According to GGA-PBEsol, a Bi$_{\mathrm{Se}}$ center (next to 3 Ga) in a sheet of ordered Ga$_{0.5}$Al$_{0.5}$Se (Bi doping level: 5.56%) (remark: doubtful) has a work function of 5.00 eV.
At the HSE level, the (110) surface of Mg3Y2 (P4/mmm) (10.5 Å film) shows a work function of 3.61 eV.